We ran RPBE//rev-vdW-DF2 on the surface reaction Mo(acac)3(ads) → Mo(acac)2(ads) + acac(ads) on Mo(110) at an initial H coverage of 9.1 nm⁻² (1.75 nm² cell, acac: acetylacetonate) (remark: it binds differently on the clean surface) and found that its ΔΔE_TS (covered − clean, each vs. gas phase) is 0.04 eV.
We ran RPBE//rev-vdW-DF2 on the reaction Rh(hfac)(CO)2* → Rh(hfac)(CO)* + CO* on Rh(211) precovered with 5.6 NH per nm² (1.78 nm² cell, hfac: hexafluoroacetylacetonate) (remark: it binds differently on the clean surface; the top lies below the separated reactants or products) and found that its ΔΔE_TS (covered − clean, each vs. gas phase) is 0.45 eV.
When the reaction Ru(acac)2(CO)2* → Ru(acac)(CO)2* + acac* on Ru(10-15) precovered with 4.1 CH3 per nm² (1.69 nm² cell, acac: acetylacetonate) is calculated with r2SCAN+rVV10//rev-vdW-DF2 (remark: the same calculation in rev-vdW-DF2 missed its lab check on clean surfaces' barriers; the clean surface was searched harder than the layer; DFT didn't follow the whole path; the clean surface's value is doubtful), the ΔΔE_TS (covered − clean, each vs. gas phase) is 1.46 eV.